CH3N(CH3)CH2CHN(CH3)CH3(ads) on CoSi2(111) with Si termination; rev-vdW-DF2 (remark: this method missed its lab check); formation energy (against CH4(g), NH3(g) and H2(g)): 4.49 eV